Computed values

MgMnCl4 (P2/m) / rev-vdW-DF2 / magnetization M 0.83 μB per atom
Fe₄CoNi₁₅ (P4/mmm), at 3 GPa / HSE06 / magnetization M 1.40 μB per atom